Calculated properties

formula & symmetry & theory & volume per atom [Å3/atom] \\
\hline
TiVGe2Si2 & C2 & GGA-PBEsol & 14 \\